Within AM05, TaNbCo3Ga [P-6m2] is found to have an electronic density of states near the Fermi level (within about 0.4 eV) of 1.214 states/eV per atom.
A neutral cesium monovacancy (V_Cs) in vacancy-ordered double perovskite cesium platinum iodide (36 atoms per supercell, pure elements as reference) was studied in PBE (remark: doubtful: it includes the strain energy of another functional's geometry), where its formation energy E_f equals 3.83 eV.
Within r²SCAN, tin on the indium site (Sn_In) in monoclinic InAl2P3 (indium aluminum phosphide) [Cm, no. 8] (site fraction 1/6) (remark: doubtful: it includes the strain energy of another functional's geometry) is found to have a substitution energy E_sub of 1.49 eV.
Within PBEsol, a neutral Ga-on-Nb antisite in Nb2GaC MAX phase [P63/mmc] (32-atom cell) is found to have an electronic density of states near the Fermi level (within about 0.4 eV) of 0.393 states/eV per atom.
Within r2SCAN+D3(BJ), a (001) film of Sr2AuC (about 10 Å thick) is found to have a theoretical energy band gap of 0.00 eV.
Within HSE06, orthorhombic SiSn [Imm2, no. 44] is found to have a theoretical min. direct gap of 0.682 eV.
Within rVV10, rhombohedral GeBiSbTe4 [R3m, no. 160] is found to have an enthalpy of formation of -0.15 eV atom⁻¹.
Within PBEsol, monoclinic SnGe2N4 [Pm, no. 6] (remark: doubtful) is found to have an average electronic part of the relative permittivity of 5.970 and a mean long-wavelength refractive index of 2.443.
Within revPBE, a (111) film of Cu (about 10 Å thick, with Pd for the outermost Cu) is found to have a workfunction of 5.03 eV.
the (010) orthorhombic Ta2AsP surface [Imm2, no. 44] (5.1 Å slab) was studied in LDA (remark: doubtful: it includes the strain energy of another functional's geometry), where its surface energy equals 2.92 J/m².
Within PBEsol, monoclinic FeCo2NiB2 (iron cobalt nickel boride) [Cm, no. 8] is found to have an enthalpy of formation of -0.30 eV atom⁻¹.
The (010) surface of PtPd2Hg [C2/m] (4.4 Å film) was studied in PBE, where its surface energy equals 1.27 J/m².
chalcopyrite silver aluminium selenide [I-42d, no. 122] was studied in MACE-MPA-0 (machine-learned potential), where its enthalpy of formation equals -0.63 eV atom⁻¹.
A free-standing 2D crystal of antimony nitride was studied in PBE, where its ionization energy equals 4.86 eV.
Within GFN1-xTB (tight binding), monoclinic HfGeSi4N8 [Pm, no. 6] is found to have a transverse sound velocity v_t of the polycrystalline aggregate of 2.627 km s⁻¹ and an elastic Debye temperature θ_D of 383.6 K.
the (11-20) trigonal Co-Pt-Ni compound CoPtNi surface [P3m1, no. 156] (6.5 Å slab) was studied in PBEsol, where its electronic density of states near the Fermi level (within about 0.2 eV) equals 1.196 states/eV per atom, its spin polarization ratio near the Fermi energy equals -62.19 % and its maximum spin magnetic moment on a single atom equals 2.035 μ_B.
Within PBEsol, the (10-10) wurtzite aluminum nitride surface (10.8 Å slab) (remark: doubtful: it includes the strain energy of another functional's geometry) is found to have a surface energy of 2.28 J/m².
hexagonal zirconium trichloride [P63/mcm, no. 193] was studied in LDA (remark: doubtful), where its electronic density of states near the Fermi level (within about 0.4 eV) equals 0.292 states/eV per atom.
Within PBEsol, the (100) surface of YAgTe2 [P-421m] (17.3 Å film) is found to have a surface energy of 0.52 J/m².
triclinic TiV2MoO8 (titanium vanadium molybdenum oxide) [P-1, no. 2] was studied in CHGNet 0.3.0 (machine-learned potential), where its elastic Debye temperature θ_D equals 524.2 K.
the (101) bct indium surface (16.2 Å slab) was studied in PBE, where its surface energy equals 0.34 J/m². Measurements on In (I4/mmm) find a mean surface energy of 0.63 J/m² (generally measured just below melting point).
the (11-20) CuPt-ordered GaAlAs2 surface [R3m, no. 160] (8.0 Å slab) was studied in revPBE, where its theoretical min. direct gap equals 1.585 eV.
hydrophilite (calcium chloride) was studied in r²SCAN, where its enthalpy of formation equals -2.72 eV atom⁻¹. As measured, CaCl2 (Pnnm) has a formation enthalpy of -2.746 eV/atom.
Within HSE06@PBE, trigonal CdZnS2 (cadmium zinc sulfide) [P3m1, no. 156] is found to have a theoretical min. direct gap of 2.267 eV.